First-principles data

Q: What does AM05 give for a neutral Mn vacancy in MnFeGe (space group P-62m) (27-atom cell)?
A: The density of states within about 0.4 eV of the Fermi energy is 0.880 states/eV per atom, the spin polarization near the Fermi level is -19.86 %, the net spin magnetization integrated over the cell is 37.84 μB and the largest atomic spin magnetic moment is 2.948 μB.

Task: estimate the r2SCAN result for a neutral Ba-on-Mg antisite in BaMgGa3 (space group I-4m2) (25-atom cell).
Answer: density of states within about 0.4 eV of the Fermi energy 0.366 states/eV per atom

Task: estimate the HSE12s result for Te substituting for Se in Zr2Se (space group P63/mmc) (1 in 8).
Answer: density of states within about 0.4 eV of the Fermi energy 0.458 states/eV per atom

Task: estimate the HSE12 result for the neutral Mg(La) defect in MgLa3O (space group Pm-3m) (40-atom cell).
Answer: density of states within about 0.4 eV of the Fermi energy 0.618 states/eV per atom

Q: What does r²SCAN+SOC give for a neutral Au vacancy (site 3 of 4) in Au3CuSn4 (space group P-3m1) (48-atom cell)?
A: The density of states within about 0.4 eV of the Fermi energy is 0.347 states/eV per atom.

Task: estimate the GFN1-xTB (tight binding) result for CaTi2O4 (space group Cmcm).
Answer: density of states within about 0.4 eV of the Fermi energy 0.855 states/eV per atom

Task: estimate the HSE06 result for the neutral Pd(Zr) defect in ZrPd2 (space group I4/mmm) (27-atom cell).
Answer: density of states within about 0.4 eV of the Fermi energy 0.403 states/eV per atom

Task: estimate the vdW-DF2 result for the Cd(Zn) defect in Ba4AgZn (space group P4/mmm) (1 in 4).
Answer: density of states within about 0.4 eV of the Fermi energy 1.087 states/eV per atom

Q: What does PBEsol give for the neutral Co(i) defect in SrRhCoO6 (space group P312) (27-atom cell)?
A: The density of states within about 0.4 eV of the Fermi energy is 0.721 states/eV per atom, the spin polarization near the Fermi level is -10.87 %, the net spin magnetization integrated over the cell is 3.164 μB and the largest atomic spin magnetic moment is 0.395 μB.

Q: What does PBEsol give for the neutral Vac(P) defect in Y3PBi2 (space group P-3m1) (24-atom cell)?
A: The density of states within about 0.4 eV of the Fermi energy is 0.357 states/eV per atom.

Task: estimate the BEEF-vdW result for Hf substituting for Sr (next to 3 Au and 4 Cu) in Sr2AuCu (space group P21/m) (1 in 16).
Answer: density of states within about 0.4 eV of the Fermi energy 0.586 states/eV per atom

Q: What does r2SCAN give for LaIr3Ni2 (space group P6/mmm)?
A: The density of states within about 0.4 eV of the Fermi energy is 0.865 states/eV per atom.